Computed values

Compound & Case & Theory & Remark & Result \\
\hline
Br-Si(111) surface with each top Si atom singly terminated & etch step (*Si)3SiBr + H2O(g) → (*Si)2SiBr(OH) + *SiH (H2O breaking the Si-Si back bond), in-plane cell area of 1.15 nm² & HSE06-D3(BJ)//r2SCAN+rVV10 with a ωB97M-V cluster correction & not checked against measurements & binding energy of the reactant to the surface (negative if bound) -0.06 eV; ΔE (separated reactants → product) 0.68 eV \\
α-cristobalite SiO₂(101) with a surface F concentration of 4.9 × 10¹⁴ atoms/cm² & etch step (*O)3SiF + FNO(g) → (*O)2SiF2 + *ONO (FNO breaking the Si-O back bond), in-plane cell area of 1.63 nm² & rev-vdW-DF2//r2SCAN+rVV10 & not checked against measurements & binding energy of the reactant to the surface (negative if bound) -0.23 eV; ΔE (separated reactants → product) 0.40 eV; reaction energy ΔE at the best site identified (product minus isolated reactants) 0.26 eV \\